compound  system  theory  d_max(Al-I) within the adsorbate [Å]
AlI3 on Al/Sc-terminated Al3Sc(111) with 7.7 preadsorbed Br atoms/nm²  supercell area of 1.16 nm²  rev-vdW-DF2  2.51